Computed values

5-cation-layer free-standing R3 HfO2(111) slab, indexed using lattice constants 5.1 × 5.1 × 5.1 Å, uncoated, each face named for its polarity prior to relaxation by PBEsol on r2SCAN+rVV10 geometries (remark: not checked against measurements; the film left that phase as it relaxed, and what it became depends on the search) -> surface excess energy per unit area relative to the parent crystal, averaged over both sides 0.955 J/m², energy above the bulk monoclinic (P21/c) polymorph 455.2 meV per cation, vacuum level difference between the polar faces (positive minus negative) -2.05 eV
polar o-phase (Pca21) ZrO2 (111) film with 5 layers of metal ions and vacuum on both sides, polar axis along c, 3 NH3 adsorbed on each surface per 46 Å² cell by r2SCAN+rVV10 (remark: not checked against measurements; includes the effect of the field from its faces' net charge) -> slab energy in excess of the bulk crystal and free NH3 at 0 K, divided by the total area of both surfaces 0.482 J/m², energy with respect to the bulk monoclinic (P21/c) phase and isolated NH3 at 0 K 172.5 meV per cation, integral adsorption energy per NH3, starting from the uncovered film (negative for exothermic uptake) -1.054 eV